ensemble Monte Carlo (on r2SCAN's valleys corrected by HSE06) gives ZnHgO2 (space group R-3m, #166) (bands: hse06, direction: slowest, kelvin: 600, field: 100, length: 50) (remark: with imaginary phonons left out) a maximum drift velocity of electrons at 600 K, in the slowest direction of 0.88 10⁷ cm/s, a field at which electrons reach 90% of their maximum velocity at 600 K, in the slowest direction of 280 kV/cm, a fall of the electrons' velocity between the field of its maximum and twice that field at 600 K, in the slowest direction of 15 %, a drift velocity of electrons at 100 kV/cm and 600 K, in the slowest direction of 0.37 10⁷ cm/s, a mean energy of electrons at 100 kV/cm and 600 K, in the slowest direction of 0.10 eV and a mean velocity of electrons over their first 50 nm at 100 kV/cm and 600 K, in the slowest direction of 0.36 10⁷ cm/s.
ensemble Monte Carlo (on r2SCAN's valleys corrected by HSE06) gives MgHgO2 (space group R-3m) (bands: hse06, direction: slowest, kelvin: 600, field: 100, length: 50) (remark: with imaginary phonons left out) a maximum drift velocity of electrons at 600 K, in the slowest direction of 0.79 10⁷ cm/s, a field at which electrons reach 90% of their maximum velocity at 600 K, in the slowest direction of 590 kV/cm, a drift velocity of electrons at 100 kV/cm and 600 K, in the slowest direction of 0.17 10⁷ cm/s, a mean energy of electrons at 100 kV/cm and 600 K, in the slowest direction of 0.084 eV, a mean velocity of electrons over their first 50 nm at 100 kV/cm and 600 K, in the slowest direction of 0.17 10⁷ cm/s and an electron mobility along the field by Monte Carlo at 600 K, in the slowest direction of 19 cm²/(V s).